r2SCAN gives a regular Si atom (as a self-trapping site) near the interface of monoclinic HfO2(001) on amorphous SiO2 (0.6 Å into the amorphous SiO2 from interface 1, at a site bonded to 4 O, Fermi level at the VBM of monoclinic HfO2) (remark: one site in one model; the carrier is trapped on other atoms nearby; not checked against measurements) a formation energy from the neutral site as built (charge +2) of -0.70 eV, a formation energy from the neutral site as built (charge +1) of -0.37 eV and a formation energy from the neutral site as built (charge -1) of 4.84 eV.
r2SCAN gives a regular Si-Si bond near the interface of SiO2 on Si(110) (model 2) (1.8 Å into the Si from interface 2, at a site bonded to 1 O + 3 Si, Fermi level at the VBM of Si) (remark: one site in one model; not checked against measurements) a formation energy from the neutral site as built (charge 0) of 0.00 eV.
r2SCAN gives a regular O atom (as a self-trapping site) near the interface of amorphous HfO2 on amorphous In3GaZn2O8 (6.2 Å into the amorphous HfO2 from interface 2, at a site bonded to 2 Hf, Fermi level at the VBM of amorphous In3GaZn2O8) (remark: one site in one model; not checked against measurements) a formation energy from the neutral site as built (charge 0) of 0.00 eV.
r2SCAN predicts that a regular C-C bond site near the 4H-SiC/SiO2 interface (polar (0001)/(000-1) faces, model 4) (1.1 Å into the 4H-SiC from interface 1, the Si face, (0001), of 4H-SiC against SiO2, at a site bonded to 1 C + 3 Si, Fermi level at the VBM of 4H-SiC) (remark: one site in one model; the defect moves or rebonds away from this site; not checked against measurements) has a formation energy from the neutral site as built (charge +2) of 0.62 eV and a formation energy from the neutral site as built (charge +1) of 1.29 eV.
r2SCAN gives a normal As-As bond close to the interface between Al2O3 and the As-terminated In0.5Ga0.5As(001) surface (1.2 Å into the In0.5Ga0.5As from interface 1, the upper As-terminated (001) face of In0.5Ga0.5As against Al2O3, at a site bonded to 1 As + 1 Ga + 1 In, Fermi level at the VBM of In0.5Ga0.5As) (remark: one site in one model; not checked against measurements) a formation energy from the neutral site as built (charge +1) of 0.34 eV and a formation energy from the neutral site as built (charge 0) of 0.00 eV.
r2SCAN gives ordinary Ge–Ge bond in the vicinity of the Ge(001)/GeO2 interface (1.1 Å into the Ge from interface 1, at a site bonded to 3 Ge + 1 O, Fermi level at the VBM of Ge) (remark: one site in one model; not checked against measurements) a formation energy from the neutral site as built (charge 0) of 0.00 eV.
HISS predicts that a regular Ga atom (as a self-trapping site) near the interface of amorphous HfO2 on amorphous InGaZnO4 (6.4 Å into the amorphous InGaZnO4 from interface 1, at a site bonded to 4 O, Fermi level at the VBM of amorphous InGaZnO4) (remark: one site in one model; not checked against measurements) has a formation energy from the neutral site as built (charge 0) of 0.00 eV.
r2SCAN predicts that a regular Si-Si bond near the interface of SiO2 on Si0.5Ge0.5(001) strained to Si (1.6 Å into the Si0.5Ge0.5 from interface 1, at a site bonded to 1 Ge + 1 O + 2 Si, Fermi level at the VBM of Si0.5Ge0.5) (remark: one site in one model; not checked against measurements) has a formation energy from the neutral site as built (charge +1) of 1.56 eV and a formation energy from the neutral site as built (charge 0) of 0.00 eV.